According to r²SCAN, Ta2Nb2Pt [Cm] has a minimum distance from Pt to its nearest neighbors of 2.831 Å and a distance from Pt to its farthest first-shell neighbor of 3.400 Å.
According to r²SCAN, CoPtCu10 [#12] has a minimum distance from Pt to its nearest neighbors of 2.574 Å and a distance from Pt to its farthest first-shell neighbor of 2.594 Å.